Computed values

At the r2SCAN level, N4ScTi3 (Cmmm) shows a formation energy of -1.99 eV/atom.
According to r2SCAN, B6CaCo12 (R-3m) (non-spin-polarized) has a formation energy of -0.12 eV/atom.
According to r2SCAN, double perovskite F6InK2Li has a formation energy of -3.03 eV/atom.
At the r2SCAN level, HfZr2N4 (I-42d) shows a formation energy of -1.76 eV/atom.
According to r2SCAN+rVV10, Sn2Te3 (R-3m) has a formation energy of -0.23 eV/atom.
According to r2SCAN, MnO6Sn2 (P42/mnm) has a formation energy of -1.87 eV/atom.
At the r2SCAN level, GdTe2 (P4/nmm) shows a formation energy of -1.37 eV/atom.
According to r2SCAN+rVV10, PbRb2Se2 (P21/c) has a formation energy of -1.04 eV/atom.
According to r2SCAN+U, NaV2O4 (C2/c) has a formation energy of -2.40 eV/atom.
According to r2SCAN, calcite-type BO3Sc has a formation energy of -3.27 eV/atom.
According to HSE06, Cl7Eu2K (P21/c) has a formation energy of -2.14 eV/atom.
At the r2SCAN level, B2V3 (P4/mbm) shows a formation energy of -0.80 eV/atom. Experiment gives it a formation enthalpy of -303.76 kJ/mol, or -0.62965 eV/atom (298 K).
At the r2SCAN+rVV10 level, AsBePSi (Cc) shows a formation energy of -0.37 eV/atom.
According to r2SCAN, AuEu2Ge4Pd3 (P-4m2) has a formation energy of -0.71 eV/atom.
At the r2SCAN+rVV10 level, Bi4Hg3Sb2 (P-3m1) shows a formation energy of 0.03 eV/atom.
According to r2SCAN, BaO9TeW2 (P21) has a formation energy of -2.29 eV/atom.